[PBEsol] hexagonal HfRh3Ge2 (space group P63/mmc): calculated E_gap = 0.0 eV
[LDA] CsKC2 (space group Pnma), (010) surface, 14.6 Å film: calculated E_gap = 2.5 eV